DFT-r2SCAN gives cubic Ti$_4$Fe$_8$SnC$_3$ (titanium iron tin carbide) (Pm-3m, No. 221) (remark: doubtful: the cell and its end members may not have kept one structure) an energy of mixing from TiFe2Sn and TiFe2C in the Fm-3m structure of 140.9 meV/atom.

DFT (LDA) predicts that cubic Ti$_4$Fe$_8$Sn$_3$C (titanium iron tin carbide) (Pm-3m, No. 221) (remark: doubtful: the cell and its end members may not have kept one structure) has an energy of mixing from TiFe2Sn and TiFe2C in the Fm-3m structure of 87.47 meV/atom.